Calculated properties

Compound & Symmetry & Case & Functional & Remark & Result \\
\hline
AsSeI & P2$_{1}$/c & n-type carriers & HSE06 with spin–orbit coupling & - & highest power factor normalised by the relaxation time at 300 K 6.9 ×10¹⁰ W/(m K² s); highest power factor normalised by the relaxation time at 600 K 18 ×10¹⁰ W/(m K² s); highest power factor normalised by the relaxation time at 900 K 26 ×10¹⁰ W/(m K² s) \\
RbCdAuS$_{2}$ (rubidium cadmium gold sulfide) & Pcca & - & r2SCAN+rVV10 & - & average phonon frequency of the Rb atoms 68 cm⁻¹; average phonon frequency of the Cd atoms 93 cm⁻¹; average phonon frequency of the Au atoms 69 cm⁻¹; average phonon frequency of the S atoms 235 cm⁻¹ \\
Al$_{2}$GeO & I$\bar{4}$2d & - & HSE06 with spin–orbit coupling & - & a-axis electrical conductivity per relaxation time σ/τ of the undoped material at 300 K 20 ×10¹⁸ per Ω m s; a-axis electrical conductivity per relaxation time σ/τ of the undoped material at 600 K 23 ×10¹⁸ per Ω m s; a-axis electrical conductivity per relaxation time σ/τ of the undoped material at 900 K 28 ×10¹⁸ per Ω m s; c-axis electrical conductivity per relaxation time σ/τ of the undoped material at 300 K 14 ×10¹⁸ per Ω m s; c-axis electrical conductivity per relaxation time σ/τ of the undoped material at 600 K 17 ×10¹⁸ per Ω m s; c-axis electrical conductivity per relaxation time σ/τ of the undoped material at 900 K 20 ×10¹⁸ per Ω m s \\
FeTiTe & F-43m & - & r2SCAN & - & longitudinal e$_{max}$ 2.09 C m⁻²; highest longitudinal piezoelectric charge constant d 15.0 pC/N; maximum shear piezoelectric response d$_{shear}$ 26.0 pC/N; magnitude of the hydrostatic piezoelectric coefficient d$_{h}$ 0.0 pC/N; piezoelectric voltage constant g$_{33}$ maximized over crystal orientation 41.7 mV m/N; maximum thickness-mode electromechanical coupling coefficient k_t² 5.3 % \\
FeTh2Se5 & C2/c & - & HSE06 & - & high-frequency dielectric constant 8.99; index of refraction (n) 3.00; refractive index anisotropy (Δn) 0.107; normal-incidence reflectivity from ε$_{∞}$ 0.250; electronic polarizability 34.3 Å³ per formula unit \\
Sc$_{2}$AsS & R$\bar{3}$m & - & r2SCAN & - & Drude plasma energy 4.9 eV; RMS Fermi speed 0.69 ×10⁶ m/s; electron–phonon coupling-weighted log-average phonon energy ħω_log 23 meV; Allen–Dynes root-mean-square phonon frequency ω$_{2}$ 26 meV; λ⟨(ħω)²⟩ 210 meV²; median phonon energy weighted by α²F(ω)/ω 25 meV \\
cuprite-type Ag$_{2}$O & - & n-type carriers & r2SCAN with spin–orbit coupling & The undoped crystal's own electrons and holes change the coefficient by 10 μV/K or more up to 10¹⁹ per cm³ at 300 K, up to 10¹⁹ at 600 K and up to 10²⁰ at 900 K, and the second set's often at heavier doping and lower temperature too. Those values hang on the gap, and on giving electrons and holes the same relaxation time. r2SCAN usually makes a gap too narrow. HSE06 gives these bands a gap of 0.99 eV & Seebeck coefficient at 300 K and a carrier concentration of 1e+18 cm⁻³ -146 μV K⁻¹; Seebeck coefficient at 300 K and a carrier concentration of 1e+19 cm⁻³ -210 μV K⁻¹; Seebeck coefficient at 300 K and a carrier concentration of 1e+20 cm⁻³ -72 μV K⁻¹ \\
NaCs2AsO4 & P21/m & - & r2SCAN & - & rms vibrational amplitude of As in the a direction at 298 K 0.103 Å; rms displacement of As along the b axis at 298 K 0.099 Å; rms vibrational amplitude of arsenic in the c direction at 298 K 0.091 Å; rms vibrational amplitude of O in the a direction at 298 K 0.144 Å; rms displacement of O along the b axis at 298 K 0.142 Å; rms vibrational amplitude of oxygen in the c direction at 298 K 0.132 Å \\